## LiLa₂AuO₂Se₂ in P4̄m2
r²SCAN+D3(BJ)-ATM results
cell volume per atom: 19.1 Å3/atom